Calculations on Ti2NbSb2 in Cmc21, orthorhombic with r²SCAN yield a density of electronic states at ε_F of 0.79 per eV per atom. Calculations on BaMgPdZn2 in Imm2, orthorhombic with r²SCAN yield a density of electronic states at ε_F of 0.47 per eV per atom. With r²SCAN, we obtain for LaPtGa in Pnma a density of electronic states at ε_F of 0.50 per eV per atom. Calculations on Hg2Tl6Te3 in P-1, triclinic with r²SCAN+rVV10 yield a density of electronic states at ε_F of 0.091 per eV per atom. With r²SCAN, we obtain for Fe2Ni2Pd3 in C2/m, monoclinic a density of electronic states at ε_F of 0.75 per eV per atom. With r²SCAN, we obtain for Ca2Ag3AlSn4 in P-4m2, tetragonal a density of electronic states at ε_F of 0.21 per eV per atom. Calculations on MgHfPdPt in F-43m, cubic with r²SCAN yield a density of electronic states at ε_F of 0.49 per eV per atom. Calculations on YPtP in P-6m2, hexagonal with r²SCAN yield a density of electronic states at ε_F of 0.36 per eV per atom. With r²SCAN, we obtain for Ru2AuGa3 in P4/mmm, tetragonal a density of electronic states at ε_F of 0.26 per eV per atom. With r²SCAN, we obtain for Zn7Ga6 in R-3m, rhombohedral a density of electronic states at ε_F of 0.31 per eV per atom. With r²SCAN+rVV10, we obtain for Ba3Zn2Sb4 in C2/m a density of electronic states at ε_F of 0.29 per eV per atom. With r²SCAN+rVV10, we obtain for ZnCr2Te4 in Fd-3m, cubic a density of electronic states at ε_F of 0.023 per eV per atom.